DFT-r2SCAN gives CuPtTiZn in F-43m a formation enthalpy of -0.55 eV/atom. DFT-r2SCAN predicts that ordered Rb1.5Na0.5ZnF4 in P-3m1 has a formation enthalpy of -2.79 eV/atom. DFT-r2SCAN gives CoLaSb2 in I4/mmm a formation enthalpy of -0.72 eV/atom. DFT-r2SCAN predicts that PuRhH5 in Immm has a formation enthalpy of -0.44 eV/atom. DFT-r2SCAN gives AsHfTi2 in Cmcm a formation enthalpy of -0.77 eV/atom. r2SCAN+rVV10 predicts that Rb2YUTe4 in P2/m has a formation enthalpy of -1.45 eV/atom. DFT-r2SCAN predicts that Al4FeRh5 in P4/mmm has a formation enthalpy of -0.98 eV/atom. DFT-r2SCAN gives CuRhSrZn in R3m a formation enthalpy of -0.31 eV/atom. r2SCAN+U+rVV10 gives Cl6Cs2FePb in Immm a formation enthalpy of -1.74 eV/atom. r2SCAN+rVV10 gives IInS in P2_1/c a formation enthalpy of -0.68 eV/atom. r2SCAN+rVV10 predicts that B2P2N2Br4Cl6 in Cmce has a formation enthalpy of -0.79 eV/atom. DFT-r2SCAN predicts that P2SbTi5 in I4/mcm has a formation enthalpy of -1.06 eV/atom. DFT-r2SCAN gives HfZr4Zn5 in P4/mmm a formation enthalpy of -0.31 eV/atom. r2SCAN+U gives triclinic FeO4V a formation enthalpy of -2.07 eV/atom. In the lab, FeO4V (P-1) shows a formation enthalpy of -277.72 kcal/mol, or -2.0072 eV/atom (298 K). DFT-r2SCAN predicts that RhYZr2 in P4mm has a formation enthalpy of -0.38 eV/atom. DFT-r2SCAN predicts that MnPu2Si2 in C2/m has a formation enthalpy of -0.59 eV/atom. DFT-r2SCAN predicts that IrLa4Pd in C2/c has a formation enthalpy of -0.58 eV/atom. r2SCAN+rVV10 gives BaPdSb2 in Cmcm a formation enthalpy of -0.92 eV/atom. DFT-r2SCAN predicts that Sc2RhZn in P4/mmm has a formation enthalpy of -0.73 eV/atom. DFT-r2SCAN predicts that Ca3Ni6PdPt2 in R-3m has a formation enthalpy of -0.33 eV/atom. DFT-r2SCAN gives AlCl6MgNa in P-31c a formation enthalpy of -1.99 eV/atom. DFT-r2SCAN gives F6HgSi in R-3 a formation enthalpy of -2.74 eV/atom. DFT-r2SCAN gives FeLa2RhSi2 in P-4m2 a formation enthalpy of -0.72 eV/atom. DFT-r2SCAN predicts that Ca2MnRh2 in Immm has a formation enthalpy of -0.41 eV/atom.